Calculated properties

| formula | space group | system | functional | remark | result | experiment |
|---|---|---|---|---|---|---|
| L10 RhV | - | +1.12% shear deformation between [110] and [001] | DFT (PBEsol) | - | electronic DOS in a window of about ±0.2 eV centered on the Fermi energy 1.077 states/eV per atom; mean Fermi speed 4.427 10⁵ m/s; strain energy per atom 0.736 meV/atom; τ 1.558 GPa | - |
| ZnMgCo4La2 | Amm2, orthorhombic | - | HISS | doubtful: it relaxed to a cell whose proportions differ from the given one's by over 8% | mean atomic volume 22.0 Å³ per atom | - |
| Ga2ScB2N5 | R3m | - | hybrid DFT (HSE06) | - | onset energy of strong light absorption (abs. coeff. 10/μm) 4.609 eV; reflectance R at λ = 589 nm 16.69 %; refractive index at a wavelength of 589 nm 2.382; extinction coefficient k at 589 nm 0.000; refractive index at a wavelength of 193 nm 2.784; extinction coefficient k at 193 nm 1.058 | - |
| PtCu5In4 | P3m1 | - | DFT (PBEsol) | - | crystal density 9.570 g/cm^3; mean distance to the closest neighbouring atom 2.660 angstrom; cell parameter a 2.952 angstrom; lattice constant c 22.35 angstrom; average nearest-neighbor distance at the 12-coordinate In site 3.046 angstrom | - |
| Sn3As4 | P-43m, cubic | under an applied pressure of 3 GPa | DFT (PBEsol) | - | lowest zone-center optical phonon frequency (negative if imaginary) 49.70 cm^-1 | - |
| Ga2TiTa5C2 | Amm2, orthorhombic | - | SCAN+rVV10 | - | electronic DOS in a window of about ±0.2 eV centered on the Fermi energy 0.394 states/eV per atom | - |
| Ga3In2P4Sb | R3m, rhombohedral | - | MS-PBEl | doubtful: the cell isn't fully relaxed | calculated bandgap 0.00 eV | - |
| C6H18Cl4P2Si | P2_1/c, monoclinic | under an applied pressure of 2 GPa | HSE06+D3 | - | calculated smallest direct gap 5.688 eV | - |
| CuAg7 | R-3m, rhombohedral | -3% (0001) biaxial strain | DFT (r2SCAN) | - | cell parameter a 2.798 angstrom; lattice constant c 56.97 angstrom; crystal density 10.56 g/cm^3; mean distance to the closest neighbouring atom 2.760 angstrom; shortest center-to-vertex distance in the Cu coordination polyhedron 2.697 angstrom; largest Cu–ligand distance in the first coordination shell 2.798 angstrom | - |
| AgPt5 | Cmmm, orthorhombic | - | rVV10 | - | electronic DOS in a window of about ±0.2 eV centered on the Fermi energy 1.115 states/eV per atom | - |
| WTa2N3 | P3, trigonal | -4.5% (0001) biaxial strain | DFT (PBEsol) | - | mean atomic volume 10.5 Å³ per atom | - |
| Hg2Pb2S3Te | Amm2, orthorhombic | - | DFT (r2SCAN) | - | directionally averaged hole effective mass (harmonic mean) 1.080 m0 | - |
| WHf2Si2Ge | Cmmm, orthorhombic | - | DFT (PBEsol) | doubtful: it relaxed to a cell whose proportions differ from the given one's by over 8% | enthalpy of formation -0.34 eV atom⁻¹ | - |
| VMg2PN4 | Fmm2, orthorhombic | - | MS-B86bl | - | electronic DOS in a window of about ±0.4 eV centered on the Fermi energy 0.193 states/eV per atom; maximum spin magnetic moment on a single atom 1.649 μ_B | - |
| alpha2-AlTi3 | - | +0.5% (11-20) biaxial strain | DFT (r2SCAN) | - | cell parameter a 5.762 angstrom; lattice constant c 4.654 angstrom; crystal density 4.253 g/cm^3; mean distance to the closest neighbouring atom 2.811 angstrom; shortest center-to-vertex distance in the Ti coordination polyhedron 2.803 angstrom; largest Ti–ligand distance in the first coordination shell 2.956 angstrom | unstrained AlTi3 (Ni3Sn type, P63/mmc): a = 5.73 Å; unstrained AlTi3 (P63/mmc): density = 4.2 g/cm³ |
| Sn2Pb3Se5 | I4/mmm, tetragonal | - | DFT (PBEsol) | - | enthalpy of formation -0.50 eV atom⁻¹ | - |
| In2GaAl2As5 | I-4m2 | - | DFT (PBEsol) | - | C13 49.30 GPa; C33 94.05 GPa; C44 43.10 GPa; Poisson's ratio νH in the Hill approximation 0.277; estimated Vickers hardness (empirical correlation) 5.093 GPa; longitudinal acoustic velocity (polycrystalline average) 4.748 km/s | - |
| CSi4 | I4_1/amd, tetragonal | - | r2SCAN+SOC | - | mean atomic volume 15.8 Å³ per atom | - |
| LiNiS2 | C2/m | at 6 GPa | DFT (PBEsol) | - | calculated bandgap 0.00 eV | - |
| Co4WTa5 | P4/mmm, tetragonal | in the unit cell of Ta5WMo4 | AM05 | - | net magnetization 0.66 μB per atom | - |
| FeCu5 | Cmmm, orthorhombic | - | DFT (PBEsol) | - | electronic DOS in a window of about ±0.2 eV centered on the Fermi energy 0.791 states/eV per atom; spin polarisation near the Fermi level -65.28 %; maximum spin magnetic moment on a single atom 2.655 μ_B | - |
| AlIn5P6 | Pm, monoclinic | - | DFT (r2SCAN) | - | directionally averaged hole effective mass (harmonic mean) 0.218 m0 | - |
| RuMnSi2 | P2_1, monoclinic | - | PET-OMat-S (machine-learned potential) | - | mean atomic volume 12.5 Å³ per atom | - |
| MnMg2IBr5 | Cm, monoclinic | treated as non-magnetic | rVV10 | - | energy referenced to the solution from a ferromagnetic initial guess 2075 meV per Mn atom | - |